Task: estimate the r2SCAN, from the optical spectrum result for the Mg-Pd-In compound Mg$_{2}$PdIn$_{2}$ (P4/mmm) (wavelength: 633, thickness: 10).
Answer: free-carrier plasma energy 6.68 eV

Task: estimate the r2SCAN, from the optical spectrum result for the Ba-Sn compound BaSn$_{4}$ (P6/mmm).
Answer: free-carrier plasma energy 4.94 eV

Q: What does PBEsol, from the optical spectrum give for ThMg3C (Cmcm) (wavelength: 532, thickness: 10)?
A: The free-carrier plasma energy is 4.00 eV.

Q: What does r2SCAN, from the optical spectrum give for the Ca-Ni compound Ca$_{3}$Ni$_{2}$ (I4/mmm) (wavelength: 633, thickness: 10)?
A: The free-carrier plasma energy is 3.45 eV.